Calculated properties

compound  system  theory  remark  result
non-crystalline SiO2 with 4.1 surface OH per nm²  reaction O-H* + SiH4 → O-SiH3* + H2 (first ligand exchange), 1.45 nm² supercell  r2SCAN+rVV10  not checked against measurements; one patch of a glass that a learned potential made  adsorption energy of the reactant before it reacts (negative values mean binding) -0.33 eV; reaction energy ΔE, separated reactants → separated products -0.83 eV; reaction energy at the most stable site found, from separated reactants to separated products -0.98 eV; reaction energy from separated reactants to adsorbed products, before desorption -0.86 eV; energy cost of desorbing the gaseous product from the surface 0.03 eV
otherwise H-covered Si(110)  reaction SiHCl3(g) → SiCl3* + H* (dissociative adsorption) at two top atoms that surface each other across a trough (bare Si and bare Si), 1.25 nm² cell  r2SCAN+rVV10  not checked against measurements  adsorption energy of the reactant before it reacts (negative values mean binding) -0.31 eV; energy of reaction, from isolated reactants to product -2.30 eV